{"compound": "LaF₃(0001) surface", "system": "ligand transfer F* + BCl3 → Cl* + BFCl2, which hands Cl to a top La atom (originally bonded to 9 F; already with 1 Cl in place of as many F), lateral cell area of 1.33 nm²", "method": "rev-vdW-DF2//r2SCAN+rVV10", "remark": "not checked against measurements; other bonds change too", "ΔE_r from isolated reactants to desorbed products [eV]": -0.63, "E(adsorbed products) − E(separated reactants) [eV]": -0.93, "ΔE_des of the gaseous product [eV]": 0.30}